## Pb7O4(BO3)Br3 (space group C2/c)
vdW-DF2 results
lattice constant a: 17.183 Å
lattice constant b: 9.216 Å
lattice constant c: 22.315 Å
cell angle β: 97.57 degrees

## ferroelectric Sn$_2$P$_2$S$_6$, on the r2SCAN structure
QSGW with the vertex results
calculated band gap: 3.4 eV

## double perovskite Ba$_2$ZnWO$_6$
HSE06 results
static permittivity: 36
lab value: static permittivity 28.1 (ceramic, at 8 GHz, sintered at 1340 C)

## C15 HfV$_2$
SCAN results
remark: in its own antiferromagnetic order
net moment: 0.0 μB/atom